{"compound": "CaCuP2", "system": "(100)-oriented slab, around 10 Å in thickness, indices relative to the ordered structure's axes, outermost Ca exchanged for Y", "method": "DFT (PBEsol)", "remark": "doubtful", "DOS within ~0.2 eV of EF [states/eV per atom]": 0.359}
{"compound": "SrPd2Ga", "space_group": "P63/mmc", "system": "(10-10) surface, 11.3 Å film", "method": "SOGGA", "DOS within ~0.2 eV of EF [states/eV per atom]": 0.557}
{"compound": "VMo11", "system": "(001)-oriented slab, ≈13-Å-thick layer, film plane {110} in the underlying cubic frame", "method": "r2SCAN meta-GGA", "DOS within ~0.2 eV of EF [states/eV per atom]": 0.662}
{"compound": "HfTa3WC5 (110)", "space_group": "I4mm", "system": "film thickness 6.7 Å", "method": "DFT (PBEsol)", "DOS within ~0.2 eV of EF [states/eV per atom]": 0.356}
{"compound": "Ti4Nb2CN5 (100)", "space_group": "C2/m", "system": "film thickness 4.5 Å", "method": "r2SCAN+D3(BJ)", "remark": "doubtful", "DOS within ~0.2 eV of EF [states/eV per atom]": 0.476}
{"compound": "ScIrGa2 (110)", "space_group": "Cmcm", "system": "film thickness 3.8 Å", "method": "HSE06 hybrid DFT", "remark": "doubtful", "DOS within ~0.2 eV of EF [states/eV per atom]": 0.356}
{"compound": "Y2ZrCo2 (100)", "space_group": "Immm", "system": "film thickness 5.6 Å", "method": "DFT (PBEsol)", "DOS within ~0.2 eV of EF [states/eV per atom]": 1.282}
{"compound": "BaSrCuGe", "space_group": "R3m", "method": "r2SCAN+rVV10", "DOS within ~0.2 eV of EF [states/eV per atom]": 0.679, "average vF [10⁵ m/s]": 3.185}
{"compound": "Ti2GaSi3 (010)", "space_group": "Amm2", "system": "film thickness 3.6 Å", "method": "DFT (PBEsol)", "DOS within ~0.2 eV of EF [states/eV per atom]": 1.014}
{"compound": "Ti5Sb3 (101)", "space_group": "I4/mcm", "system": "film thickness 9.6 Å", "method": "r2SCAN meta-GGA", "DOS within ~0.2 eV of EF [states/eV per atom]": 0.902}
{"compound": "ScTiSnN", "space_group": "P6_3mc", "method": "HSEsol", "DOS within ~0.2 eV of EF [states/eV per atom]": 0.374}
{"compound": "BaNiRuGe2 (100)", "space_group": "I-4m2", "system": "film thickness 6.1 Å", "method": "HSE06 hybrid DFT", "DOS within ~0.2 eV of EF [states/eV per atom]": 0.271}
{"compound": "CaMg5Cu2", "space_group": "Immm", "method": "DFT-LDA", "DOS within ~0.2 eV of EF [states/eV per atom]": 0.471}
{"compound": "LaAuInGa2", "system": "(100)-oriented slab, t_film ≈ 9 Å, surface ∥ parent {100}_tet, Tl replacing the outermost Ga", "method": "MS-B86bl", "DOS within ~0.2 eV of EF [states/eV per atom]": 0.686}
{"compound": "Ti5Ru6Sb (001)", "space_group": "Immm", "system": "film thickness 19.6 Å", "method": "HSEsol", "DOS within ~0.2 eV of EF [states/eV per atom]": 0.368}
{"compound": "BaPdCuSb2", "space_group": "P4/nmm", "method": "DFT (PBEsol)", "remark": "doubtful", "DOS within ~0.2 eV of EF [states/eV per atom]": 0.354}
{"compound": "TaRhCoZn", "space_group": "F-43m", "method": "DFT-LDA", "DOS within ~0.2 eV of EF [states/eV per atom]": 0.882, "average vF [10⁵ m/s]": 2.508, "largest local spin magnetic moment μ_spin [μ_B]": 0.000}
{"compound": "MgSc3Ni2", "space_group": "P4/mmm", "system": "(110) surface, 4.4 Å film", "method": "DFT-LDA", "DOS within ~0.2 eV of EF [states/eV per atom]": 0.879}
{"compound": "Nb2V2C3 (110)", "space_group": "C2/m", "system": "film thickness 8.7 Å", "method": "HSE06 hybrid DFT", "DOS within ~0.2 eV of EF [states/eV per atom]": 0.357}
{"compound": "Pt2Au (110)", "space_group": "I4/mmm", "system": "film thickness 9.9 Å", "method": "BEEF-vdW", "DOS within ~0.2 eV of EF [states/eV per atom]": 1.333}
{"compound": "MnCoPt2Ni2 (001)", "space_group": "P2/m", "system": "film thickness 19.0 Å", "method": "PBEsol+SOC", "DOS within ~0.2 eV of EF [states/eV per atom]": 1.099, "largest local spin magnetic moment μ_spin [μ_B]": 3.429, "magnitude of the largest atomic orbital magnetic moment [μ_B]": 0.087}
{"compound": "CaLaSe2 (001)", "space_group": "I4_1/amd", "system": "film thickness 17.8 Å", "method": "v2-sregTM", "remark": "doubtful: the k-mesh, or the interpolation on it, may be too coarse", "DOS within ~0.2 eV of EF [states/eV per atom]": 0.345}
{"compound": "MgRhNiIn", "space_group": "F-43m", "method": "DFT (PBEsol)", "DOS within ~0.2 eV of EF [states/eV per atom]": 0.555, "average vF [10⁵ m/s]": 4.524}
{"compound": "Co2NiGa3", "space_group": "P4/mmm", "method": "r2SCAN meta-GGA", "DOS within ~0.2 eV of EF [states/eV per atom]": 0.449}